Crystal, System, Theory, Remark, Minimum harmonic wavenumber among the band's modes [cm^-1], Position of the band's highest-lying mode in the harmonic approximation [cm^-1]
"hydroxylated α-cristobalite SiO₂(101) (single silanols, 4.9 OH/nm²)", "band of the Si-O stretch of OH bonded to Si (mixed with the motion of the slab's own bonds; 5 modes per cell) at the reacting site after the step O-SiMe3* + Si2Cl6 → O-Si(SiCl3)Cl2* + SiMe3Cl (earlier: SiMe3(NMe2) binds at O-H and loses NMe2 as HNMe2; SiCl3 = trichlorosilyl), 1.6 nm² surface cell", r²SCAN+rVV10, such values missed their lab check in r2SCAN+rVV10; the product may have lower forms, 942, 985